First-principles data

KCr3As3 (P21/m) (without spin polarization) was studied in r2SCAN meta-GGA, where its theoretical density equals 4.70 g/cm3, its E_coh equals 3.01 eV atom⁻¹ and its D(E_F) equals 0.28 per eV per atom.